Simulation summary

Q: What does DFT (LDA) give for HfTaC2 (P4/mmm) (remark: doubtful: it includes the strain energy of another functional's geometry)?
A: The formation enthalpy is -0.90 eV per atom.